According to HISS+SOC, Cd4ZnS4Se [Imm2] has a computed electronic band gap of 2.34 eV.